hydrogenated a-SiC containing 42 atom % H (Si<sub>40</sub>C<sub>44</sub>H<sub>60</sub> supercell), reaction Si-H + HF → Si-F + H2 of one molecule with one Si-H bond, attack at Si bearing 1 H and 3 C, leaving H attached to 1 Si, one 1.51 Å bond chosen as representative; r2SCAN+rVV10 (remark: this method missed its lab check on reaction energies; the glass is a bond-switching model); reaction Gibbs energy including by-product desorption to the gas phase at 25 °C and 1 bar of each gas: -1.45 eV; reaction Gibbs energy including by-product desorption to the gas phase at 400 °C and 1 bar of each gas: -1.36 eV; reaction Gibbs energy including by-product desorption to the gas phase at 900 °C and 1 bar of each gas: -1.28 eV
a-Si:H (10% H, H<sub>12</sub>Si<sub>108</sub> cell), reaction Si-H + HF → Si-F + H2 of one molecule with one Si-H bond, cleaving one typical 1.5 Å bond, attacked Si center with r_Si–H = 1.50 Å and r_Si–Si = 2.30/2.30/2.36 Å, leaving H coordinated by 1 Si; r2SCAN+rVV10 (remark: this method missed its lab check on reaction energies; a learned potential made the glass; some cells of the glass have a lower form); reaction Gibbs energy including by-product desorption to the gas phase at 25 °C and 1 bar of each gas: -1.03 eV; reaction Gibbs energy including by-product desorption to the gas phase at 400 °C and 1 bar of each gas: -0.96 eV; reaction Gibbs energy including by-product desorption to the gas phase at 900 °C and 1 bar of each gas: -0.89 eV
H-containing amorphous SiOCN (11 at.% H, simulated as Si<sub>40</sub>O<sub>40</sub>N<sub>18</sub>C<sub>10</sub>H<sub>14</sub>), reaction Si-O + H2 → Si-H + H-O of one molecule with one Si-O bond, at one 1.68 Å bond picked for a low transition state, with the attacked Si bonded to 2 O, 1 N and 1 C, and the leaving O to 2 Si at an angle of 153° to the bond; r2SCAN+rVV10 (remark: this method missed its lab check on reaction energies; the glass is a bond-switching model); ΔG<sub>r</sub> (T = 25 °C, p<sub>i</sub> = 1 bar for every gas): 1.01 eV; ΔG<sub>r</sub> (T = 400 °C, p<sub>i</sub> = 1 bar for every gas): 1.47 eV; ΔG<sub>r</sub> (T = 900 °C, p<sub>i</sub> = 1 bar for every gas): 2.09 eV
BPSG with an atomic ratio B:P:Si = 3:2:14 (modeled as Si<sub>28</sub>B<sub>6</sub>P<sub>4</sub>O<sub>75</sub>), reaction Si-O + H2O → Si-OH + H-O of one molecule with one Si-O bond, attack at Si 4-fold coordinated by O, leaving O linked to 1 P and 1 Si with a 137° bond angle, one 1.65 Å bond chosen for low product energy; r2SCAN+rVV10 (remark: this method missed its lab check on reaction energies; the glass is a bond-switching model); ΔG<sub>r</sub> (T = 25 °C, p<sub>i</sub> = 1 bar for every gas): -0.16 eV; ΔG<sub>r</sub> (T = 400 °C, p<sub>i</sub> = 1 bar for every gas): 0.46 eV; ΔG<sub>r</sub> (T = 900 °C, p<sub>i</sub> = 1 bar for every gas): 1.24 eV
hydrogenated a-SiCN containing 39 atom % H (Si<sub>36</sub>N<sub>22</sub>C<sub>28</sub>H<sub>54</sub> supercell), reaction Si-H + NH3 → Si-NH2 + H2 of one molecule with one Si-H bond, attack at Si bearing 1 H and 3 N, leaving H attached to 1 Si, one 1.47 Å bond chosen as representative; r2SCAN+rVV10 (remark: this method missed its lab check on reaction energies; the glass is a bond-switching model); reaction Gibbs energy including by-product desorption to the gas phase at 25 °C and 1 bar of each gas: -0.42 eV; reaction Gibbs energy including by-product desorption to the gas phase at 400 °C and 1 bar of each gas: -0.31 eV; reaction Gibbs energy including by-product desorption to the gas phase at 900 °C and 1 bar of each gas: -0.24 eV
H-containing amorphous SiBCN (8 at.% H, simulated as Si<sub>28</sub>B<sub>24</sub>N<sub>54</sub>C<sub>8</sub>H<sub>10</sub>), reaction B-N + HF → B-F + H-N of one molecule with one B-N bond, at one 1.45 Å bond picked for a low transition state and for a low product, with the attacked B bonded to 3 N, and the leaving N to 1 H and 2 B at angles of 104° and 118° to the bond; r2SCAN+rVV10 (remark: this method missed its lab check on reaction energies; the glass is a bond-switching model; this glass's gap and easiest reactions may be those of defects; the attacked bond doesn't fully break); ΔG<sub>r</sub> (T = 25 °C, p<sub>i</sub> = 1 bar for every gas): -2.16 eV; ΔG<sub>r</sub> (T = 400 °C, p<sub>i</sub> = 1 bar for every gas): -1.55 eV; ΔG<sub>r</sub> (T = 900 °C, p<sub>i</sub> = 1 bar for every gas): -0.75 eV
silicon-rich amorphous SiN:H containing 13 at.% hydrogen (modeled as Si<sub>52</sub>N<sub>56</sub>H<sub>16</sub>), reaction Si-N + NH3 → Si-NH2 + H-N of one molecule with one Si-N bond, at one 1.83 Å bond picked for a low product, with the attacked Si bonded to 3 N and 1 Si, and the leaving N to 3 Si at angles of 114° and 125° to the bond; r2SCAN+rVV10 (remark: this method missed its lab check on reaction energies; the glass is a bond-switching model); ΔG<sub>r</sub> (T = 25 °C, p<sub>i</sub> = 1 bar for every gas): -0.27 eV; ΔG<sub>r</sub> (T = 400 °C, p<sub>i</sub> = 1 bar for every gas): 0.35 eV; ΔG<sub>r</sub> (T = 900 °C, p<sub>i</sub> = 1 bar for every gas): 1.13 eV
fluorosilicate glass (SiOF) with 7 atomic percent fluorine (model composition Si<sub>36</sub>F<sub>8</sub>O<sub>68</sub>), reaction Si-O + H2O → Si-OH + H-O of one molecule with one Si-O bond, site selected as typical, Si–O distance 1.62 Å, first shell of 4 O for the attacked Si and 2 Si for the leaving O, Si–O–Si = 135°; r2SCAN+rVV10 (remark: this method missed its lab check on reaction energies; the glass is a bond-switching model); ΔG<sub>r</sub> (T = 25 °C, p<sub>i</sub> = 1 bar for every gas): 0.86 eV; ΔG<sub>r</sub> (T = 400 °C, p<sub>i</sub> = 1 bar for every gas): 1.46 eV; ΔG<sub>r</sub> (T = 900 °C, p<sub>i</sub> = 1 bar for every gas): 2.20 eV
vitreous AlN, reaction Al-N + H2 → Al-H + H-N of one molecule with one Al-N bond, single 2.04 Å bond chosen for low E<sub>TS</sub>, 4 N around the attacked Al and 4 Al around the leaving N, whose other bonds make 87°, 114° and 116° with this one; r2SCAN+rVV10 (remark: this method missed its lab check on reaction energies; a learned potential made the glass; the search is unsure in glasses with a metal); ΔG<sub>r</sub> (T = 25 °C, p<sub>i</sub> = 1 bar for every gas): 0.74 eV; ΔG<sub>r</sub> (T = 400 °C, p<sub>i</sub> = 1 bar for every gas): 1.24 eV; ΔG<sub>r</sub> (T = 900 °C, p<sub>i</sub> = 1 bar for every gas): 1.92 eV
methyl-terminated OSG (SiCOH) with Me/Si ≈ 0.67 (Si<sub>27</sub>C<sub>18</sub>O<sub>45</sub>H<sub>54</sub> cell), reaction Si-CH3 + H2S → Si-SH + CH4 of one molecule with one Si-CH3 bond, one bond chosen for product stability, 1.84 Å long, coordination 3 O + 1 C at the attacked Si and 3 H + 1 Si at the leaving C, angles to the bond at that C 110°, 111°, 111°; r2SCAN+rVV10 (remark: this method missed its lab check on reaction energies; the glass is a bond-switching model); reaction Gibbs energy including by-product desorption to the gas phase at 25 °C and 1 bar of each gas: -0.59 eV; reaction Gibbs energy including by-product desorption to the gas phase at 400 °C and 1 bar of each gas: -0.52 eV; reaction Gibbs energy including by-product desorption to the gas phase at 900 °C and 1 bar of each gas: -0.40 eV
SiO<sub>2</sub> glass with six Si atoms per OH group (represented by Si<sub>36</sub>O<sub>75</sub>H<sub>6</sub>), reaction Si-O + HF → Si-F + H-O of one molecule with one Si-O bond, single 1.64 Å bond picked for low TS energy, attacked Si 4-fold coordinated by O, leaving O 2-fold coordinated by Si, bond angle at that O 120°; r2SCAN+rVV10 (remark: this method missed its lab check on reaction energies; the glass is a bond-switching model; counted from a lower form of the glass); ΔG<sub>r</sub> (T = 25 °C, p<sub>i</sub> = 1 bar for every gas): -0.19 eV; ΔG<sub>r</sub> (T = 400 °C, p<sub>i</sub> = 1 bar for every gas): 0.35 eV; ΔG<sub>r</sub> (T = 900 °C, p<sub>i</sub> = 1 bar for every gas): 1.04 eV
hydrogenated amorphous silicon nitride (SiN:H) with 20% H (modelled as Si44N62H26), reaction Si-N + H2 → Si-H + H-N of one molecule with one Si-N bond, at one 1.71 Å bond picked as typical, with the attacked Si bonded to 4 N, and the leaving N to 3 Si at angles of 111° and 131° to the bond; r2SCAN+rVV10 (remark: this method missed its lab check on reaction energies; the glass is a bond-switching model; the attacked bond doesn't fully break); ΔG<sub>r</sub> (T = 25 °C, p<sub>i</sub> = 1 bar for every gas): 2.39 eV; ΔG<sub>r</sub> (T = 400 °C, p<sub>i</sub> = 1 bar for every gas): 2.90 eV; ΔG<sub>r</sub> (T = 900 °C, p<sub>i</sub> = 1 bar for every gas): 3.60 eV